Computed values

Task: estimate the PBEsol on r²SCAN geometries result for a struck Al lattice atom in hexagonal AlN (space group P6_3mc, #186) (WZ, PKA coordinated by 4 N, 192 atoms, 0 K, recoil ≈3° off a bond axis and away from that neighbor, 67° to a PKA→bonded neighbor vector, 72° to c, impact parameter b = 1.3 Å for Al 4.2 Å downrange, single run, E_PKA = 29.7 eV) (remark: not checked against measurements).
Answer: potential energy over the perfect crystal's (at the trajectory's highest frame) 21.74 eV

Task: estimate the PBEsol on r²SCAN geometries result for a struck As lattice atom in cubic GaAs (space group F-43m, #216) (struck atom bonded to 4 Ga, 15.7 eV transferred, single event, 144 atoms per cell, 0 K, initial momentum along [0.17 -1 0.01], 48° off the direction to a bonded atom, Ga lying 4.4 Å downrange at a lateral offset of 1.6 Å) (remark: not checked against measurements).
Answer: potential energy over the perfect crystal's (at the trajectory's highest frame) 10.79 eV

Task: estimate the RPBE on r²SCAN geometries result for a struck C lattice atom in cubic C (space group Fd-3m, #227) (individual trajectory, 184-atom cell, T = 0 K, struck atom bound to 4 C atoms and given 32.6 eV of kinetic energy, directed about 3° from [-1-1-1] and 69° from the direction of a bonding partner, C atom 4.6 Å forward along the recoil axis at a lateral offset of 0.2 Å) (remark: not checked against measurements).
Answer: potential energy over the perfect crystal's (at the trajectory's highest frame) 26.88 eV

Task: estimate the r²SCAN molecular dynamics result for a struck Mg lattice atom in cubic MgO (space group Fm-3m, #225) (struck atom bonded to 6 O, 97.2 eV transferred, single event, 184 atoms per cell, 0 K, initial momentum along [-0.1 0.11 -1], 8° off the direction to a bonded atom, O lying 2.1 Å downrange at a lateral offset of 0.3 Å).
Answer: potential energy over the perfect crystal's (at 384.77 fs) 30.47 eV